First-principles data

Within WC, tetragonal GaSb [No. 119] (at 1 GPa) is found to have a calculated bandgap of 0.00 eV. As measured, GaSb (zincblende, F-43m) at ambient pressure has a band gap of 0.75 eV (300 K). Within rigid-ion Morse (force field), rhombohedral Mg2TiSiO6 [No. 146] (uniaxial strain ∥ [0001]: +3%, transverse dimensions constant) is found to have a strain energy Es of 7.812 meV atom⁻¹ and a stress along the uniaxial loading direction (positive for tension) of 8.217 GPa. Within DFT-r2SCAN, tetragonal Ca2BiTaO6 [No. 123] (in the unit cell of Sr2BiTaO6) (remark: doubtful) is found to have a density of states N(E) averaged over approximately EF ± 0.2 eV of 0.104 states/eV per atom. Within r2SCAN+D4, trigonal In4Se3S [No. 156] is found to have a hole eff. mass (directional harmonic avg.) of 0.209 mₑ. Within PBE+D3(BJ), a 2D sheet of Al2TeSe (remark: doubtful) is found to have an IP of 5.19 eV. Hg2MgS2Se [I-4m2] was studied in PBE+D3(BJ), where its me* equals 0.06 mₑ. HfZrO4 [Cmmm] was studied in GW (G₀W₀@PBE), where its calculated bandgap equals 5.26 eV. Within DFT-PBE, brookite TiO2 [Pbca] (+3% biaxial strain in the (100) plane) (remark: without LO-TO splitting) is found to have a highest optical phonon frequency at Γ of 785 cm⁻¹. When unstrained TiO2 (rutile, P42/mnm) is measured, the highest zone-centre phonon is 24.78 THz (B2g mode, Raman scattering). monoclinic HfMoS4 [No. 6] (under biaxial strain of +1% in the (001) plane) was studied in PBE+D3(BJ), where its maximum distance from Hf to its first-shell neighbors equals 2.580 angstrom and its lattice strain perpendicular to the (001) planes equals -0.517 %. Within DFT-PBEsol, monoclinic Mg4ZnCdO6 [No. 6] (under biaxial strain of +1% in the (001) plane, other dimensions fixed) (remark: doubtful) is found to have a hole eff. mass (directional harmonic avg.) of 1.573 mₑ. hexagonal Ti4CdSnC2 [No. 187] (under biaxial strain of +2.4% in the (0001) plane) was studied in PET-OMAD-S (machine-learned potential), where its strain energy Es equals 13.56 meV atom⁻¹ and its mean in-plane normal stress in the tension-positive convention equals 6.115 GPa. tetragonal Mg4CdS5 [No. 119] was studied in DFT-PBEsol, where its V/N equals 23.0 Å³/atom. orthorhombic SnSi3 [No. 42] (+1% strain applied along the [001] axis) was studied in DFT-PBEsol, where its cell length a equals 4.010 angstrom, its unit cell dimension b equals 9.571 angstrom, its lattice parameter c equals 10.27 angstrom, its mass density equals 3.421 g/cm3, its average nearest-neighbor distance equals 2.418 angstrom and its shortest Sn–neighbor distance in the first coordination shell equals 2.554 angstrom. Within MACE-MPA-0 (machine-learned potential), orthorhombic MoCrO4 [No. 35] (+2% strain applied along the [100] axis) (remark: doubtful: it relaxed to a cell whose proportions differ from the given one's by over 8%) is found to have a V/N of 11.3 Å³/atom. Within DFT (LDA), a 2D sheet of HfTiSe4 (uniaxial strain of +2% parallel to the shortest primitive vector) (remark: doubtful) is found to have a density of states N(E) averaged over approximately EF ± 0.2 eV of 0.145 states/eV per atom. α-quartz GeO2 was studied in GLLB-SC, where its me* equals 0.48 mₑ.